First-principles data

We ran r²SCAN on MnGa2 (space group P-1) and found that its bulk modulus B0 is 73 GPa.

When ZrGaY4S4 (space group #87) is calculated with GGA-PBEsol, the bulk modulus B0 is 100 GPa.

When Co16Si15As (space group R3) is calculated with r²SCAN, the bulk modulus B0 is 241 GPa.

When Hf5N4Te4 (space group P2/m) is calculated with GGA-PBEsol, the bulk modulus B0 is 101 GPa.

When Ce3La2N6 (space group #12) is calculated with r²SCAN, the bulk modulus B0 is 106 GPa.

We ran GGA-PBEsol on Ru3Y5 (space group #193) and found that its bulk modulus B0 is 85 GPa.

We ran r²SCAN on Ti19N20 (space group #47) and found that its bulk modulus B0 is 279 GPa.

We ran r²SCAN on Sr2BN2Br (space group #166) and found that its bulk modulus B0 is 49 GPa.

When GaCuCs2As2 (space group #84) is calculated with r2SCAN+rVV10, the bulk modulus B0 is 25 GPa.

We ran r²SCAN on Al2Si34C35O (space group #38) and found that its bulk modulus B0 is 223 GPa.

When Hf2Sc3B4N3 (space group #166) is calculated with r²SCAN, the bulk modulus B0 is 227 GPa.

We ran r²SCAN on Zn4Zr5 (space group #229) and found that its bulk modulus B0 is 107 GPa.